Computed values

tetragonal Ga4Co5Mg(110) (P4/mmm), 8.1 Å film | HISS | D(E) averaged from about 0.2 eV below to about 0.2 eV above EF: 0.197 states/eV per atom | DOS spin polarization near EF: 8.63 %
hexagonal Al3AuSc2(10-10) (P63/mmc), 13.9 Å film | HSE | D(E) averaged from about 0.2 eV below to about 0.2 eV above EF: 0.554 states/eV per atom
tetragonal Al4NiRh5(110) (P4/mmm), 4.2 Å film | r²SCAN (remark: doubtful) | D(E) averaged from about 0.2 eV below to about 0.2 eV above EF: 0.572 states/eV per atom | DOS spin polarization near EF: -23.79 %
rhombohedral Al4CoRh2Ir(11-20) (R-3m), 10.4 Å film | r²SCAN | D(E) averaged from about 0.2 eV below to about 0.2 eV above EF: 0.484 states/eV per atom
hexagonal PdLaMg(10-10) (P-62m), 19.8 Å film | GGA-PBEsol | D(E) averaged from about 0.2 eV below to about 0.2 eV above EF: 0.831 states/eV per atom
orthorhombic In2Pd3As(100) (Cmc21), 11.6 Å film | r²SCAN (remark: doubtful: the cells may differ in a second way, such as a distortion that only some of them made, so their differences needn't come from the stated change) | D(E) averaged from about 0.2 eV below to about 0.2 eV above EF: 0.511 states/eV per atom
CoNi (P-6m2), (11-20) surface, 3.7 Å film | PBEsol+SOC | D(E) averaged from about 0.2 eV below to about 0.2 eV above EF: 1.783 states/eV per atom | largest atomic spin magnetic moment: 1.925 Bohr magnetons | largest absolute orbital contribution to an atom's magnetic moment: 0.100 Bohr magnetons
tetragonal Cr4V5 (I4/mmm) | HSE | D(E) averaged from about 0.2 eV below to about 0.2 eV above EF: 0.694 states/eV per atom